## wurtzite aluminium nitride, arsenic substitutional on nitrogen, net spin 2 μB at charge +2 and 1 μB at charge +1
r²SCAN + one-dimensional multiphonon theory with HSE06 coupling results
remark: the spin is unsure; other routes probably dominate; such values missed their lab check badly, and real capture can be far faster
direct multiphonon capture cross-section at 300 K (hole capture at charge +1): 4e-22 cm²